| crystal | space group | method | result |
|---|---|---|---|
| vacancy-ordered double perovskite Cs2I6Pt | - | r²SCAN | K0 10 GPa |
| BSe(010) surface | No. 36 | r²SCAN+D4 | surface energy per unit area 0.6 J m-2 |